Task: estimate the r2SCAN meta-GGA result for the (111) surface plane of cubic PtCu3 (Pm-3m, No. 221) (t_film = 10.8 Å) (remark: doubtful).
Answer: DOS within ~0.2 eV of EF 0.386 states/eV per atom

Q: What does GGA-PBEsol give for monoclinic Ag2GeS3 (Cm, No. 8)?
A: The unit cell dimension a is 6.896 Å, the cell parameter along the b axis is 11.67 Å and the c lattice constant is 6.428 Å.

Q: What does LAK give for rock-salt BaO (Fm-3m)?
A: The theoretical width of the largest electronic gap close to EF is 2.424 eV and the theoretical highest occupied to lowest unoccupied eigenvalue gap is 2.424 eV.
In the lab, BaO (Fm-3m) shows a band gap of 3.9 eV.

Q: What does PET-OMat-S (machine-learned potential) give for copper substituting for iridium (Cu_Ir) in orthorhombic PdCoIr2Si8 (Cmmm, No. 65) (site fraction 1/4)?
A: The substitution energy E_sub is 1.87 eV.